DD-PBE0 on HSE06 geometries gives the point defect Au_{i} in m-HfO2 (charge 0, spin 1/2, about C1 symmetry, nucleus: Au with 3 O at 2.17 to 2.35 Å and 4 Hf at 2.59 to 2.81 Å, part of the defect and with the most spin) (remark: transition-metal guests' couplings missed their lab check; this charge is never the stable one) an isotropic part of the ¹⁹⁷Au hyperfine tensor of 1602 MHz and a ¹⁹⁷Au anisotropic hyperfine coupling b (A_∥ = a + 2b) of 4.20 MHz.